Computed values

crystal  space group  method  result
orthorhombic CuPuZrS4  Imma, no. 74  r2SCAN  resistivity times mean free path along worst axis 224 ×10⁻¹⁶ Ω m²; spin polarisation of current 12 %
monoclinic Ag4ZnGa5  C2/m, no. 12  r2SCAN  nearest neighbours (Ga–Ga) 2.61 Å; nearest neighbours (Ag–Ga) 2.65 Å; nearest neighbours (Zn–Ga) 2.68 Å
tetragonal Zr10WSb5  I422, no. 97  r2SCAN  elastic constant (C11) 222 GPa; elastic constant (C12) 87.5 GPa; elastic constant (C13) 67.1 GPa; elastic constant (C33) 186 GPa; elastic constant (C44) 40.9 GPa; elastic constant (C66) 82.9 GPa
TiNb4Ir5  P4/mmm  r2SCAN  permittivity at 633 nm (ε1) 15; permittivity at 633 nm (ε2) 26
tetragonal Cs3YbBr6  P4_2/m, no. 84  r2SCAN+rVV10  net magnetic moment 0.00 μB per atom
LaNiPd2Ga4  R-3m  r2SCAN  plasma frequency 4.86 eV; rms Fermi velocity 5.78 ×10⁵ m/s; resistivity times mean free path 13.0 ×10⁻¹⁶ Ω m²; lowest plasma frequency 2.88 eV; highest plasma frequency 5.59 eV; resistivity times mean free path along best axis 10.1 ×10⁻¹⁶ Ω m²
monoclinic TiNb6Rh2  C2/m, no. 12  r2SCAN  formation energy -0.29 eV per atom
Hf2Zr3In3  Immm  r2SCAN  unscreened plasma energy of free electrons 2.68 eV; least unscreened plasma energy over polarisations 2.42 eV; lowest plasmon 14.48 eV; plasmonic quality −ε1/ε2 at 633 nm 0.00; sunlight absorbed by an opaque piece 44 %; daylight through a 10 nm film 24 %
trigonal Cr4Zn2CN  P-3m1, no. 164  r2SCAN  formation energy -0.17 eV per atom
Ba9La3Mg5Nb7O36  Pmm2  r2SCAN+SOC  valence spin splitting 0.00 meV; conduction spin splitting 0.00 meV
monoclinic Sr3Ni4Zn2  C2/m, no. 12  r2SCAN  interband ε2 (3 eV) 8.2; interband ε2 (5 eV) 2.5
triclinic C26H14F4I2N6  P-1, no. 2  r2SCAN+rVV10  energy above hull 367 meV/atom; cohesive energy 5.22 eV/atom; density 2.09 g/cm³; formation energy with spin-orbit coupling -0.058 eV/atom